Simulation summary

- SnTi₄C₃ (space group P6₃/mmc): DFT-r2SCAN ⟨ε_2^inter⟩ (800–2500 nm) 30
- PtRh₂Sc₄ (space group R-3m): DFT-r2SCAN ⟨ε_2^inter⟩ (800–2500 nm) 28
- Al₆Ru₅Ge (space group Immm): DFT-r2SCAN ⟨ε_2^inter⟩ (800–2500 nm) 26
- IrRhNiHf (space group Pmmm): DFT-r2SCAN ⟨ε_2^inter⟩ (800–2500 nm) 37
- Zr₆O₂N (space group Pnnm): DFT-r2SCAN ⟨ε_2^inter⟩ (800–2500 nm) 24
- Sc₃Sb₂O₂ (space group C2/m): DFT-r2SCAN ⟨ε_2^inter⟩ (800–2500 nm) 4.9
- Ag₃Pd₂ (space group P4/mmm): DFT-r2SCAN ⟨ε_2^inter⟩ (800–2500 nm) 24
- Rh₂ZrHf (space group Amm2): DFT-r2SCAN ⟨ε_2^inter⟩ (800–2500 nm) 32